Calculated properties

uncharged 180° domain wall in an NbOI2-type monolayer of NbOF2, started between two pairs of chains, two walls per 2 cells | r²SCAN+rVV10 (remark: not checked against measurements; the wall may be at a saddle, and functionals differ widely) | wall line energy γDW (negative values indicate a preference for stripes) -1.75 meV/Å | peak polar displacement between the walls normalised to that of the uniformly polarised layer 1.13
Si0.5Ge0.5(100)-p(2×2) (clean, asymmetric-dimer model), C atom (bonded to H and 2 C, and to Si of the surface) of intact adsorbed Ru(EtCp)2, coverage = 0.82/nm2 | HSE06 ΔSCF on r²SCAN+rVV10 geometries (remark: its lab check passed, but had no case like this; one random arrangement of the alloy; partly dissociated, with a bond stretched by over 18%) | C 1s binding energy (referenced to the vacuum level of the adsorbate-free surface, calibrated to one measured line) 289.36 eV
a Si vacancy near the interface of Hf0.5Zr0.5O2/SiO2 on Si(001), 1.7 Å into the Si from interface 1, the upper (001) face of Si against SiO2, at a site bonded to 4 Si | TASK (remark: one site in one model; one charge is only metastable; a nearby site is lower; a lower state of another sort isn't counted; includes a wider rearrangement of the stack; not converged with the cell's size; the same calculation in HSE06 missed its lab check) | (0/-2) charge transition level above the Si VBM 1.33 eV
the reaction HfCpCl3* + H* → HfCl3* + CpH* on Si-terminated HfSi(210) (axes b < c < a) | harmonic transition-state theory on r²SCAN+rVV10//rev-vdW-DF2 (remark: the same calculation in rev-vdW-DF2 missed its lab check on barriers; only an estimate, as no saddle converged) | base-10 logarithm of the per-site forward rate constant in s⁻¹ at 200 °C and unit coverages -13.1 | base-10 logarithm of the per-site forward rate constant in s⁻¹ at 300 °C and unit coverages -8.6 | base-10 logarithm of the per-site forward rate constant in s⁻¹ at 400 °C and unit coverages -5.4 | base-10 logarithm of the per-site reverse rate constant in s⁻¹ at 300 °C and unit coverages -2.9
Ti3AlC(001)/a-HfO2/Ti3AlC(001) stack, O atom (bonded to 4 Hf at 2.03 to 2.46 Å; 3.2 Å from the defect's centre; 4.5 Å into the amorphous HfO2 from the electrode's outer plane) at Cl on O's site (1.9 Å into the amorphous HfO2 from the electrode's outer plane) in a stack | PBEsol ΔSCF on r²SCAN geometries (remark: atoms' shifts narrowly missed their lab check; one small model of the interface; the stack's own moments are left out) | ΔEB(O 1s) relative to the same atom in the defect-free system 0.18 eV | O 1s ΔBE, initial-state part (with defect minus without, same atom) 0.27 eV | final-state contribution to the O 1s core-level shift relative to the same atom without the defect -0.09 eV
hexagonal BN, silicon–beryllium defect pair (Si_B–Be_B), at the measured lattice, charge -1, spin 1/2, about C1 symmetry, nucleus: N with 3 B at 1.44 to 1.45 Å, 3.78 Å from the atom with the most spin | r²SCAN on HSE06 geometries (remark: this charge is never the stable one; in a test radical the isotropic part was over 25% off the all-electron value) | a_iso(¹⁴N) 2.73 MHz | ¹⁴N anisotropic hyperfine constant b (A∥ = a + 2b) 0.47 MHz
bimolecular gas-phase exchange Nb(CH3)3Cl2 + BH3 → NbH(CH3)2Cl2 + BH2CH3 | transition-state theory with Eckart tunneling on PW6B95-D3(BJ)//ωB97X-D3(BJ) (remark: not checked against measurements; part of the path wasn't followed, so the barrier may be higher) | log₁₀[k∞(100 °C)/(cm³ molec⁻¹ s⁻¹)] -16.1 | log₁₀[k∞(200 °C)/(cm³ molec⁻¹ s⁻¹)] -15.4 | log₁₀[k∞(300 °C)/(cm³ molec⁻¹ s⁻¹)] -14.9 | log₁₀[k∞(400 °C)/(cm³ molec⁻¹ s⁻¹)] -14.5
diamond-cubic Ge (space group Fd-3m, No. 227), substitutional cadmium dopant, lowest-energy configuration for each charge state | r2SCAN | lowest principal value of the defect elastic dipole, q = -1, Fermi energy at the valence-band maximum (expansion positive) 0.2 eV | intermediate principal double-force moment of the defect (elastic dipole, positive = expansive), charge -1, Fermi level at the top of the valence band 7.4 eV | most positive principal value of the elastic dipole tensor for charge state -1, Fermi level pinned at the VBM (positive for an expansive defect) 7.4 eV
amorphous ternary oxide containing indium and zinc in a mole ratio of 1 to 2, Zn atom (bonded to 4 O; to 5 O without the defect; 3.26 Å from the defect) at an O vacancy (charge +2; the missing O was bonded to 2 In and 2 Zn; nearest metals In at 2.4 Å, In at 2.4 Å, Zn at 2.5 Å, Zn at 2.5 Å and Zn at 2.8 Å) | r2SCAN (remark: not checked against measurements; a learned potential made the glass; includes a lasting rearrangement of the glass; without the cell's charged background, about 0.2 eV higher per unit of positive charge; with the core hole its sign may differ) | Zn 1s binding energy shift in the initial-state approximation, relative to the Zn mean in the pristine film -0.29 eV | initial-state Zn 1s core-level binding energy shift relative to the same atom in the defect-free structure -0.14 eV
pristine amorphous Al2O3, etch step *OH + *OH → *O + H2O(g) (H2O forming from OH and a neighbouring OH; once the site has reacted with 2 HCl), pre-reaction O–H 0.97 Å, O–Al 1.85/1.88/2.40 Å at the reacting O, 0.97 Å bond cleaved, 1.11 nm² in-plane cell | r²SCAN+rVV10 (remark: one patch of a glass that a learned potential made) | change in outward dipole moment per cell from the initial surface to the transition state 0.28 e Å | vacuum-aligned highest occupied level of the product slab, free of gaseous products -7.73 eV | position of the slab's lowest empty electronic level after the step and loss of any gaseous product (vacuum level set to zero) -3.32 eV | outward surface dipole change per cell from before to after the step, with any gas-phase product removed -0.22 e Å
B–O bond breaking by H2F3⁻(aq) in the BF2-OSi(OH)3 cluster model of borosilicate glass, with 3 extra explicit water molecules and 1 M etchant, via an associative route | r²SCAN-D4/SMD//B3LYP-D4 (remark: this method missed its lab check) | free energy of the pre-reaction complex with respect to the isolated reactants at 25 °C -9.2 kJ/mol | Gibbs energy change from the separated reactants to the first intermediate (adduct) at 25 °C -51.2 kJ/mol | Gibbs energy ΔG of the 2nd intermediate (addition complex) relative to the infinitely separated reactants at 25 °C -35.6 kJ/mol | Gibbs energy of the third transition state relative to the separated reactants (B-F forms and B-O breaks, 25 °C) 16.3 kJ/mol | ΔG of the product complex vs. separated reactants (25 °C) -80.7 kJ/mol
the aqueous cleavage of the Si-Si bond of SiH(OSiH3)2-SiH3 (a cluster model of silicon's native oxide) by HF with H3O⁺, 3 further explicit waters, etchant at 1 mol/L, its parts already together, associative path | B3LYP-D4/C-PCM (remark: this method missed its lab check) | rise in G at 25 °C evaluated between the same two points as the ωB97M-V barrier 145.2 kJ/mol
hydroxylated h-La2O3(0001) with 10.0 OH/nm², reaction O-H* + TaCl5 → O-TaCl4* + HCl (first ligand exchange), in-plane supercell area 1.20 nm² | r²SCAN+rVV10 (remark: the saddle covers only a later part of the step; the saddle may be that of another motion) | Bader charge of the reacting Ta atom at the transition state 2.63 e | Bader charge of the reacting Cl atom at the transition state -0.33 e
cubic WN (space group Pm-3m, No. 221), sulfur in an interstitial position, energetically most favorable site, S from gaseous S2 dislodges N and takes its place, 4 W and 8 N around S, host N moved off regular sites | r²SCAN+rVV10 on rescaled r²SCAN geometries (remark: not checked against measurements; the lowest interstitial has a host atom off its site, which may take a high barrier to reach; in the undisturbed crystal it would dissolve less, bind to vacancies more strongly and perhaps move faster) | heat of solution without zero-point correction 2.03 eV | heat of solution with the ZPE correction calculated in r2SCAN 2.08 eV
solid Al3(C6H18PSi2)3H6 (C6H18PSi2 has SMILES C[Si](C)(C)[P-][Si](C)(C)C), molecular crystal, space group P63 | r²SCAN+rVV10//rev-vdW-DF2 (remark: the same calculation in rev-vdW-DF2 missed its lab check on differences between like compounds; melting and decomposition are ignored) | log10 of the vapor pressure in Pa at 25 °C -8.9 | log10 of the vapor pressure in Pa at 200 °C 1.3 | log10 of the vapor pressure in Pa at 250 °C 3.0 | log10 of the vapor pressure in Pa at 300 °C 4.3 | sublimation temperature T_sub at a vapour pressure of 1 mmHg 496 K
O vacancy near the a-Al2O3/monolayer-MoS2 interface, depth 1.5 Å in a-Al2O3 from interface 1, 3-fold Al-coordinated site, EF = EV(1L-MoS2), O2 molecule as reference | HSE06+D3(BJ) (remark: one site in one model; not checked against measurements) | formation energy of the 0 charge state 6.28 eV
Sb monomer at an A step (square microfacet) on Hf(0001) | transition-state theory on RPBE with PBEsol's prefactor (remark: the same calculation in r2SCAN+rVV10 missed its lab check on barriers; the program warned about an electronic state; the slab's magnetism may be an artefact; only a scale, as the barrier is under 3 kT) | terrace hopping rate per path at 100 °C 6.9e+10 s⁻¹ | terrace hopping rate per path at 250 °C 1.6e+11 s⁻¹ | terrace hopping rate per path at 400 °C 2.6e+11 s⁻¹
surface-hydroxylated m-ZrO2(001) (7.5 OH_br/nm²), C atom (in C8H24N4Ta; bonded to 3 H and N; one of 8 alike) of the adsorbed product of the step O-H* + Ta(NMe2)5 → O-Ta(NMe2)4* + HNMe2, coverage = 0.93/nm2 | PBEsol ΔSCF on r²SCAN+rVV10 geometries (remark: not checked against measurements; the product may have lower forms) | core-level C 1s binding-energy shift relative to C bonded to 3 H and N in gaseous Ta(NMe2)5 -0.39 eV
polar orthorhombic (Pca21) ZrO2 with Al on 12.5% of the cation sites and compensating vacancies on 3.12% of the O sites, polar-phase (001) in-plane lattice, ε∥ = 0%, this phase in its lowest-energy epitaxial orientation, single quasirandom Zr28Al4O62 supercell | LDA (remark: not checked against measurements; the best-oriented polar phase is strongly distorted) | ΔE relative to the m-phase film 21.7 meV per formula unit
amorphous oxide with a metal composition of In:Ga:Zn = 2:1:3, Zn atom (bonded to 4 O; 3.27 Å from the defect) at an O vacancy (charge 0; the missing O was bonded to 3 In and 1 Zn; nearest metals In at 1.9 Å, Zn at 2.3 Å, In at 2.4 Å, In at 2.5 Å and Zn at 2.8 Å) | LAK on r²SCAN geometries (remark: such values missed their lab check; a learned potential made the glass; it may ionize in a larger cell; the sign means little, as η is near 1) | C_Q(⁶⁷Zn) 25.0 MHz
tetragonal TiAl (space group P4/mmm, No. 123), L10 phase, relaxed shear along [110] on the (001) plane | r2SCAN (remark: run without spin, though a magnetic state lies lower at the highest stress; past the first instability in r2SCAN) | smallest titanium–aluminum separation at maximum stress between atoms that were neighbours at zero strain 2.74 Å | longest Ti-Al distance at maximum stress among pairs that are neighbours in the undeformed lattice 3.20 Å | shortest interatomic distance d(Ti–Ti) at the highest stress for pairs that were neighbours before straining 2.72 Å | longest Ti–Ti bond length at peak stress (bonds as defined in the unstrained crystal) 2.80 Å | shortest interatomic distance d(Al–Al) at the highest stress for pairs that were neighbours before straining 2.72 Å | longest Al–Al bond length at peak stress (bonds as defined in the unstrained crystal) 2.80 Å
cubic Au (space group Fm-3m, No. 225), free-standing (111) nanofilm (thickness 5 nm), 21-atomic-layer-thick film | RPBE on rescaled r²SCAN geometries (remark: not checked against measurements) | E − E_bulk per atom at 0 K 0.023 eV per atom | (E − E_bulk)/A at 0 K (A the nominal surface area) 0.51 J m⁻²
rutile TiO2 with 1 Zn for Ti and 2 interstitial H in 16 formula units, lowest arrangement found, stress-free, space group P1 | PBEsol (remark: not checked against measurements; the rutile cell can't hold a distortion that may lower it) | minimum Γ-point optical phonon wavenumber (50-atom cell, without LO/TO splitting) 36 cm^-1 | frequency of the highest zone-center optical mode (50 atoms per cell, no LO/TO splitting) 3234 cm^-1
4H-SiC, vacancy–silicon defect pair (Vac_C–Si_C), 4H polytype, charge -1, C1 symmetry, local vibrational mode: the 2nd highest of 2, in a phonon gap | r2SCAN (remark: its lab check passed, but had no case like this) | harmonic vibrational wavenumber 652 cm^-1
gaseous NiF(dmamp), name: (1-dimethylamino-2-methyl-2-propoxo)fluoronickel | binary-encounter-Bethe (BEB) theory on Hartree-Fock orbitals with an ωB97M-V threshold (remark: not checked against measurements; its ionization threshold is unsure) | total electron-impact ionization cross section at 10 eV 0.0542 Å² | total electron-impact ionization cross section at 12 eV 0.292 Å² | total electron-impact ionization cross section at 15 eV 1.33 Å²
ferroelectric LiTaO3 (space group R3c, No. 161), niobium-for-tantalum substitution | DD-RSH-CAM (remark: a further charge may be stable) | highest stable charge state 4 e | lowest stable net charge -2 e
amorphous oxide with a metal composition of In:Ga:Zn = 4:1:1, O atom (bonded to 2 In, 1 Ga and 1 Zn; 3.11 Å from the defect) at interstitial H (charge -1; as H on metal; nearest metals Zn at 1.6 Å, In at 2.4 Å, Ga at 2.9 Å, In at 3.0 Å and In at 3.0 Å) | HSE06 on r²SCAN geometries (remark: such values missed their lab check; a learned potential made the glass; usually not the lowest form at this charge) | ¹⁷O quadrupole coupling C_Q (eQV_zz/h) 2.71 MHz
cubic Y2O3 (space group Ia-3), Ge on Y's site next to interstitial O, charge +1, on the Y site with 6 O at 2.25 to 2.33 Å, atom: Y with 7 O at 2.18 to 2.69 Å, 2.7 Å from the defect | r2SCAN | net Bader charge on Y in the ground state 2.22 e | change in Y Bader charge relative to the perfect crystal 0.02 e
the reaction CH3CH(CH3)NCH* → CH3C(CH3)NCH* + H* on Ni/Si-terminated NiSi(010) (axes b < a < c) | RPBE//rev-vdW-DF2 | barrier height from the adsorbed reactant to the transition state 0.83 eV
Ga_As near the Al2O3/In0.5Ga0.5As(001) heterointerface on the cation-terminated face, depth 8.0 Å into In0.5Ga0.5As from interface 1 (top cation-terminated In0.5Ga0.5As(001)/Al2O3 interface), bonded to 2 Ga and 2 In | HSE06 (remark: one site in one model) | total spin magnetic moment (q = +1) 1 μ_B | minimum bond length at the Ga atom (Ga–Ga bond), charge state +1 2.415 Å | partial charge of the gallium atom from intrinsic atomic orbitals, charge state +1 -0.08 e | maximum on-site spin moment from Hirshfeld partitioning, on Ga, charge state +1 0.22 μ_B
amorphous InGaZnO4 with a surface OH density of 6.9 nm⁻², band of the twist of SiH2 bonded to N and O (one mode per cell) at the reacting site before the step O-SiH2(NEt2)* + H2O → O-SiH2(OH)* + HNEt2 (earlier: SiH2(NEt2)2 binds at O-H and loses NEt2 as HNEt2), 1.2 nm² per periodic cell | PBEsol (remark: not checked against measurements; one small patch, and a learned potential made the glass) | out-of-plane IR intensity per cell 5.6 km/mol
N2H4* dissociation to NH2NH* + H* on PF3/Rh(111) with 3.0 PF3 species/nm², slab cell with a surface area of 1.01 nm² | harmonic transition-state theory on r²SCAN+rVV10//rev-vdW-DF2 (remark: the same calculation in rev-vdW-DF2 missed its lab check on clean surfaces' barriers; any barrier to entering the layer is left out; the slab's lower magnetic state isn't used) | log10(sr) at 300 °C, with sr the reactive sticking coefficient without blocking by the layer 0.0